Computed values

* Mo5RuPtAl [Pmm2], neutral H interstitial, 32-atom cell, from the pure elements: DFT-r2SCAN formation energy 0.55 eV
* Mg4Sc5Al [P4/mmm], neutral Al-on-Mg antisite (8-fold site), 40-atom cell, from the pure elements: DFT-r2SCAN formation energy -1.03 eV
* NaSO2Br [P21/m], neutral Na vacancy, 30-atom cell, from the pure elements: DFT (LDA) (remark: doubtful: it includes the strain energy of another functional's geometry) formation energy 4.39 eV
* YRuAl11 [No. 2], neutral vacant Al site (next to 8 Al and 2 Ru), 26-atom supercell, elemental reference states: DFT-HSE06 (remark: doubtful: it includes the strain energy of another functional's geometry) formation energy 0.33 eV